DFT results

According to DFT (r2SCAN), the (111) face of CaMgNi₄ intermetallic [F-43m] has a surface energy of 1.51 J/m².
At the hybrid DFT (HSE06) level, ordered Mg₀.₅Zn₀.₅SiP₂ [I-4] shows a theoretical direct band gap of 2.01 eV.
At the r2SCAN+rVV10 level, CuHg₂BTe₄ [I-4] shows a mean atomic volume of 27.3 A^3/atom.
At the DFT (r2SCAN) level, the (130) surface of TiGeSi [C2/c] (slab: large) shows a r²SCAN ΔE_ads(H) of -0.25 eV, a r²SCAN ΔE_ads(N) of -1.27 eV and a r²SCAN adsorption energy difference ΔE_H* − ΔE_N* of 1.019 eV.
At the DFT (r2SCAN) level, ordered Hf₀.₂₅Zr₀.₇₅O₂ [P1] shows a mean atomic volume of 11.3 A^3/atom.
According to r2SCAN+rVV10, TiBe intermetallic [Pm-3m] has an incompressibility of 132 GPa.
According to DFT (r2SCAN), W₇Mo₂₄Fe intermetallic [Fm-3m] has a net spin moment of 0.10 μ_B/atom.
At the r2SCAN+rVV10 level, SrTe2 [Pa-3] shows a net spin moment of 0.00 μ_B/atom.
At the RPBE level, the (100) face of In₂BiSe (indium bismuth selenide) [I4₁/amd] (remark: relaxed again to a volume 10% larger than its try's) shows an OH adsorption energy using the revised PBE functional of Hammer, Hansen and Nørskov of 0.29 eV.
At the r2SCAN (on a learned potential's structures, which DFT didn't relax again where its forces were small, with any size correction from that potential's own relaxations) level, Gd3Ga5O12 [Ia-3d] (remark: here with no correction for the supercell's size) shows a migration barrier Em for 3D O diffusion by the vacancy mechanism of 0.63 eV.
At the r2SCAN+rVV10 level, Ca₆N₃HCl₂ [P-3m1] shows a net spin moment of 0.00 μ_B/atom.
At the DFT (r2SCAN) level, Fe₆Ga₂Al intermetallic [P-3m1] shows a net spin moment of 1.64 μ_B/atom.